Computed values

Ge$_5$Si$_5$Sn$_2$ (P1)
functional: PET-OMAD-S (machine-learned potential)
formation enthalpy: 0.08 eV/atom

SSe$_3$Sn$_2$ (P3m1)
functional: LDA
calculated minimum direct band gap: 0.743 eV

GeTe (P6$_3$/mmc)
functional: PET-OMat-S (machine-learned potential)
formation enthalpy: -0.04 eV/atom
observed: GeTe (R3m): formation enthalpy -7.8 kcal/mol, or -0.169 eV/atom (298 K)

Mn2P2O7 (P21/c), -1.6% biaxial strain in the (001) plane
functional: RPBE
remark: not the ground state
m$_e$*: 3.57 mₑ

InB3N3As (P3m1)
functional: GFN1-xTB (tight binding)
average volume per atom: 13.0 Å^3/atom

In$_2$N$_3$Y (P-3m1), lattice fixed to that of YSc$_2$N$_3$
functional: PBE
calculated bandgap energy: 1.22 eV

VZn2Ge (P4/mmm)
functional: PBE
average DOS within approximately ±0.2 eV of the Fermi level: 0.885 states/eV per atom
average Fermi velocity: 2.851 10⁵ m/s
spin polarization near E$_F$: 58.16 %
largest atomic spin magnetic moment: 0.864 μ_B

BaO$_6$Ru$_2$Sr (Fm-3m), 7.5 GPa
functional: PBE
calculated bandgap energy: 0.00 eV

Ni3O2F4 (Pmn21)
functional: PBE
remark: not the ground state
average volume per atom: 10.4 Å^3/atom

W6RhPt (P4/mmm)
functional: r²SCAN
formation enthalpy: 0.11 eV/atom

Nb$_5$Zr (P2/m)
functional: PBEsol
average DOS within approximately ±0.2 eV of the Fermi level: 1.500 states/eV per atom

AlCu (P4/mmm), +2% biaxial strain in the (110) plane, other dimensions held
functional: PBEsol
wavenumber of the lowest-lying optical phonon at the Brillouin zone centre (negative if imaginary): 210.4 cm⁻¹

Pb2HfSnO6 (Pmm2), +1% biaxial strain in the (010) plane
functional: HSE06@PBE
calculated bandgap energy: 3.92 eV

AuKO$_2$ (Cmcm), lattice fixed to that of KCuO$_2$
functional: GLLB-SC
calculated bandgap energy: 3.30 eV

Au$_4$CuIn$_2$Sn (Pmm2)
functional: r²SCAN+D3(BJ)
remark: doubtful: it includes the strain energy of another functional's geometry
formation enthalpy: -0.08 eV/atom

Br$_2$Ni, 2D slab, +2% in-plane uniaxial strain perpendicular to the shortest lattice vector, other dimensions fixed
functional: PBEsol
magnetic moment: 0.67 μ_B/atom

HgSe$_2$Zn (R3m)
functional: rev-vdW-DF2
calculated bandgap energy: 0.00 eV

BiBr$_{12}$Cs$_4$Nb (R-3m)
functional: HSE06@PBE
calculated bandgap energy: 1.60 eV

S$_2$V, 2D slab, lattice fixed to that of TaS$_2$
functional: WC
remark: doubtful
work function φ: 6.05 eV

NbO$_5$Ta (P2/m)
functional: PBEsol
remark: doubtful
m$_e$*: 1.47 mₑ

CsNaF2 (R-3m), +1.5% biaxial strain in the (0001) plane, other dimensions held
functional: r²SCAN
remark: doubtful
m$_h$* (harmonic average over directions): 2.523 mₑ

AlF$_4$K (I-4m2), +3% [100]/[001] shear strain
functional: PBE
average high-frequency dielectric constant: 1.820

orthorhombic perovskite BaO$_3$Ti, 3 GPa
functional: PBEsol
calculated bandgap energy: 1.95 eV
observed: BaO3Ti (P4mm) at ambient pressure: band gap 3.3 eV

AuPdSi$_2$ (Cmcm)
functional: optB88-vdW
average volume per atom: 16.7 Å^3/atom